Relaxed structures from a DFT study of Ta on Ti's site in TiO2 (P42/mnm)

They can include metastable forms, forms that only their symmetry keeps from distorting, and reference structures, such as a clean host or a free molecule. Many lattices were held, and may come from another functional. Learned potentials proposed many of the starting structures, and made any amorphous part.

A supercell with the defect (96 O, 1 Ta and 47 Ti atoms, charge +1), relaxed in r2SCAN:
144
Lattice="0 9.1924 8.8595 9.1924 0 -8.8595 0 9.1924 -8.8595" pbc="T T T"
O 7.794 7.795 -14.77
O 8.296 5.499 -13.29
Ti 6.912 6.909 -13.276
O 5.499 8.296 -13.29
O 8.295 10.091 -13.28
O 7.796 7.795 -11.81
Ti 4.606 9.19 -11.813
O 5.996 10.593 -11.812
O 7.793 12.39 -11.813
O 8.293 5.494 -10.335
Ti 6.891 6.886 -10.33
O 5.496 8.292 -10.335
O 3.698 10.095 -10.336
O 8.295 10.091 -10.333
Ti 6.897 11.508 -10.336
O 5.495 12.891 -10.337
O 8.29 14.689 -10.336
O 7.791 3.195 -8.859
Ti 4.596 4.594 -8.858
Ti 9.188 4.586 -8.859
O 5.993 5.992 -8.859
O 3.197 7.792 -8.859
O 7.793 7.793 -8.859
Ti 4.604 9.202 -8.858
Ti 9.191 9.191 -8.861
O 5.997 10.593 -8.86
O 7.793 12.39 -8.859
O 8.284 0.908 -7.365
Ti 6.864 2.309 -7.378
O 5.492 3.699 -7.382
O 3.702 5.492 -7.382
O 8.292 5.494 -7.383
Ti 2.328 6.873 -7.372
Ti 6.893 6.891 -7.386
O 0.91 8.284 -7.365
O 5.495 8.292 -7.383
O 3.697 10.095 -7.383
O 8.294 10.092 -7.387
Ti 2.326 11.521 -7.363
Ti 6.891 11.502 -7.386
O 5.495 12.891 -7.382
O 8.291 14.689 -7.383
Ti 6.865 16.077 -7.356
O 5.99 1.404 -5.904
O 3.198 3.198 -5.904
O 7.787 3.2 -5.904
Ti 4.601 4.595 -5.895
Ti 9.179 4.589 -5.904
O 1.406 5.991 -5.903
O 5.995 5.994 -5.905
O 3.202 7.788 -5.902
O 7.795 7.795 -5.908
Ti 4.599 9.193 -5.907
O 1.399 10.591 -5.911
O 5.995 10.593 -5.907
O 3.2 12.393 -5.903
O 7.792 12.391 -5.907
Ti 4.601 13.794 -5.908
Ti 9.189 13.791 -5.908
O 5.993 15.186 -5.903
Ti 0.014 9.2 -5.832
Ti 6.885 2.299 -4.426
O 5.493 3.698 -4.427
O 3.7 5.492 -4.427
O 8.295 5.498 -4.429
Ti 2.305 6.883 -4.423
Ti 6.903 6.907 -4.441
O 0.9 8.293 -4.419
O 5.498 8.295 -4.429
O 3.694 10.09 -4.431
O 8.293 10.092 -4.44
Ti 2.294 11.487 -4.414
Ti 6.883 11.497 -4.433
O 0.898 12.887 -4.43
O 5.493 12.892 -4.432
O 3.699 14.686 -4.433
Ti 2.298 16.077 -4.43
O 3.199 3.199 -2.956
Ti 0.003 4.596 -2.952
Ti 4.593 4.593 -2.952
O 1.4 5.994 -2.952
O 5.993 5.992 -2.957
O 3.198 7.792 -2.952
Ti 4.592 9.193 -2.953
Ti 9.184 9.189 -3.03
O 1.398 10.59 -2.952
O 5.99 10.597 -2.956
O 3.198 12.391 -2.954
O 7.787 12.395 -2.956
Ti 0.006 13.792 -2.952
Ti 4.596 13.795 -2.965
O 1.405 15.184 -2.955
O 5.995 15.187 -2.955
O 3.202 16.98 -2.956
O 7.794 7.794 -2.949
Ti 0.001 9.193 -2.916
Ti 2.322 2.312 -1.501
O 0.902 3.696 -1.476
O 3.698 5.494 -1.478
Ti 2.307 6.888 -1.47
Ti 6.861 6.865 -1.496
O 0.899 8.294 -1.474
O 5.495 8.29 -1.476
O 3.697 10.093 -1.476
O 8.283 10.101 -1.495
Ti 2.295 11.495 -1.471
Ti 6.869 11.519 -1.486
O 0.901 12.891 -1.476
O 5.491 12.893 -1.477
O 3.701 14.685 -1.477
Ti 2.333 16.073 -1.478
O 0.909 17.476 -1.495
O 1.405 1.404 0
O 3.201 3.2 0
Ti 4.596 4.595 0
O 1.4 5.995 0
O 5.991 5.991 0
O 3.196 7.792 0.001
O 7.787 7.787 0
Ti 4.591 9.192 -0.001
O 1.399 10.592 0
O 5.996 10.593 -0.001
O 3.2 12.393 0
Ti 0.005 13.807 0.002
O 1.402 15.19 0
O 0.902 3.696 1.477
O 3.698 5.494 1.477
Ti 2.297 6.878 1.478
O 0.898 8.293 1.473
O 5.495 8.291 1.476
O 3.696 10.093 1.476
Ti 2.299 11.499 1.472
O 0.9 12.891 1.476
Ti 0.001 9.194 2.914
O 1.4 5.994 2.953
O 3.197 7.792 2.952
Ti 4.579 9.191 2.957
O 1.397 10.59 2.951
O 0.898 8.294 4.42
O 3.693 10.089 4.431
Ti 2.284 11.483 4.417
O 0.897 12.886 4.431
O 1.398 10.59 5.911
Ta 0 9.191 8.857
